Zr2Ga [I4/mcm], (100) surface, ending in Zr over Ga; r2SCAN; tensile surface stress τ averaged over in-plane directions -0.3 N/m
chalcopyrite CuGaSe2 [I-42d], (102) surface, ending in CuGaSe2 over CuGaSe2; r2SCAN; tensile surface stress τ averaged over in-plane directions 0.4 N/m
HoAu2 intermetallic [I4/mmm, no. 139], (001) slab, top layer Au, then Ho; r2SCAN; tensile surface stress τ averaged over in-plane directions 1.4 N/m
rubidium tin bromide RbSn2Br5 [I4/mcm, no. 140], (001) slab, top layer half a layer of Rb, then 2 Br; r2SCAN+rVV10; tensile surface stress τ averaged over in-plane directions -0.1 N/m